Simulation summary

Rb2U2Se5 [Cmce] was studied in r2SCAN+rVV10, where its local magnetic moment on U equals 2.01 μB.
SrFe(SeO4)2 [P-1] was studied in r2SCAN+U, where its B/G equals 1.98, its speed of sound (longitudinal) equals 4.66 km/s, its transverse sound velocity equals 2.56 km/s, its average sound velocity equals 2.86 km/s, its Debye temperature equals 362 K and its amorphous limit of the lattice thermal conductivity equals 0.98 W m-1 K-1.